Calculated properties

Ti(NH2)Cp2 adsorbed on N/Ti-terminated TiN(100) by rev-vdW-DF2 → shortest interfacial Ti–N bond, adsorbate Ti to surface N 2.02 Å, shortest Ti_ads–Ti_surf distance 2.85 Å, shortest interfacial C–Ti bond, adsorbate C to surface Ti 2.42 Å, shortest interfacial N–Ti bond, adsorbate N to surface Ti 2.15 Å, r<sub>max</sub>(C–C), adsorbate-internal bonds 1.47 Å, length of the longest Ti-C bond within the adsorbed species 2.43 Å